Calculated properties

PBE predicts that HgCdS2 in R3m, no. 160 has a computed gap between filled and empty levels of 0.124 eV.
PBE gives the (11-20) surface of SnGe in P63/mmc (6.2 Å film) a surface energy of 0.47 J/m².
HSE06@PBE predicts that Al2GaAs2P(11-20) in P3m1, no. 156 (7.9 Å thick film) has an ionization energy of 5.76 eV.
BLYP predicts that a neutral H interstitial in rutile TiO2 in P42/mnm (24-atom cell, O-rich) (remark: doubtful: it includes the strain energy of another functional's geometry) has a formation energy of 0.65 eV.